amorphous InGaZnO4 quenched at 270 K/ps, O atom (bonded to 2 In and 1 Zn; to 2 In and 2 Zn without the defect; 3.41 Å from the defect) at an O vacancy holding two H (charge +2; as one H on metal and a hydroxyl; the missing O was bonded to 1 In, 1 Ga and 2 Zn; nearest metals Ga at 1.8 Å, Zn at 2.1 Å, In at 2.3 Å, Zn at 2.5 Å and Zn at 3.3 Å); LAK on r2SCAN geometries (remark: such values missed their lab check; a learned potential made the glass); nuclear quadrupole coupling constant C_Q of ¹⁷O 4.10 MHz
amorphous oxide with a metal composition of In:Ga:Zn = 2:1:1, O atom (bonded to 3 In at 2.09 to 2.15 Å), pristine, quenched model 5; HSE06 on r2SCAN geometries (remark: such values missed their lab check; a learned potential made the glass); nuclear quadrupole coupling constant C_Q of ¹⁷O 4.68 MHz
amorphous oxide with a metal composition of In:Ga:Zn = 2:1:3, O atom (bonded to 1 In and 3 Zn at 1.99 to 2.17 Å), pristine, quenched model 2; HSE06 on r2SCAN geometries (remark: such values missed their lab check; a learned potential made the glass); nuclear quadrupole coupling constant C_Q of ¹⁷O 3.32 MHz
a-InZnO (In:Zn = 1:1), O atom (bonded to 1 In and 3 Zn; 3.39 Å from the defect) at an O vacancy (charge 0; the missing O was bonded to 3 In; nearest metals In at 1.8 Å, In at 1.9 Å, In at 2.7 Å, Zn at 3.0 Å and Zn at 3.3 Å); DFT (r2SCAN) (remark: such values missed their lab check; a learned potential made the glass); nuclear quadrupole coupling constant C_Q of ¹⁷O -2.14 MHz; quadrupolar asymmetry 0.71
amorphous In-Zn oxide (In:Zn = 1:3), O atom (bonded to 1 In and 3 Zn at 1.95 to 2.15 Å), defect-free, quenched sample 4; LAK on r2SCAN geometries (remark: such values missed their lab check; a learned potential made the glass; the sign means little, as η is near 1); nuclear quadrupole coupling constant C_Q of ¹⁷O 1.81 MHz
amorphous In-Ga-Zn oxide (In:Ga:Zn = 5:1:3), O atom (bonded to 3 In at 2.04 to 2.12 Å), defect-free, quenched sample 2; LAK on r2SCAN geometries (remark: such values missed their lab check; a learned potential made the glass); nuclear quadrupole coupling constant C_Q of ¹⁷O 4.29 MHz
amorphous Ga2O3, O atom (bonded to 3 Ga; 2.94 Å from the defect) at an O vacancy holding one H (charge +1; as H on metal; the missing O was bonded to 3 Ga; nearest metals Ga at 1.8 Å, Ga at 2.0 Å, Ga at 2.3 Å, Ga at 3.1 Å and Ga at 3.2 Å); HSE06 on r2SCAN geometries (remark: such values missed their lab check; a learned potential made the glass); nuclear quadrupole coupling constant C_Q of ¹⁷O 4.91 MHz
amorphous In-Ga-Zn oxide (In:Ga:Zn = 4:2:3), O atom (bonded to 3 In and 1 Zn; 2.83 Å from the defect) at interstitial H (charge -1; as a hydroxyl; nearest metals Zn at 2.4 Å, In at 2.6 Å, In at 2.6 Å, In at 3.0 Å and In at 3.0 Å); DFT (r2SCAN) (remark: such values missed their lab check; a learned potential made the glass; it may ionize in a larger cell; metals trap two of the electrons, and in HSE06 such forms are almost never as stable as charge +1; includes a lasting rearrangement of the glass); nuclear quadrupole coupling constant C_Q of ¹⁷O -4.62 MHz; quadrupolar asymmetry 0.63